DFT results

## NaBiO2 (#12)
DFT-r2SCAN results
calculated E_g^dir: 1.960 eV

## Ca4NSbBr2 (#119), at 1 GPa
PBE0@PBE results
calculated E_g^dir: 3.113 eV

## In6WO12 (#148), +1% uniaxial strain along [11-20]
HSE06@PBE results
calculated E_g^dir: 3.636 eV

## Li2HfO3 (#12), +3% biaxial strain in the (001) plane, other dimensions held
mBJ results
calculated E_g^dir: 6.483 eV